DFT (PBEsol) predicts that Au6AgBi5In4 (Fmmm) has an average distance between Bi and its 12 nearest neighbours of 3.202 Å.